Task: estimate the PBEsol on HSE06 geometries result for As at a substitutional site paired with a C interstitial in diamond (carbon) (charge +2, spin 1/2, about Cs symmetry, nucleus: C with 3 C at 1.31 to 1.43 Å, part of the defect and with the most spin).
Answer: isotropic ¹³C hyperfine coupling constant 81.6 MHz, dipolar part of the ¹³C hyperfine interaction, (A∥ − A_iso)/2 60.2 MHz and Voronoi spin population of the atom 0.509 electrons

Q: What does DD-PBE0 on HSE06 geometries give for Ga incorporated on the Si sublattice in 3C-silicon carbide (3C polytype, charge 0, spin 1/2, about C3v symmetry, nucleus: C with 3 Si at 1.86 Å and 1 Ga at 2.11 Å, with the most spin)?
A: The isotropic ¹³C hyperfine coupling constant is 20.2 MHz, the dipolar part of the ¹³C hyperfine interaction, (A∥ − A_iso)/2 is 26.7 MHz and the Voronoi spin population of the atom is 0.273 electrons.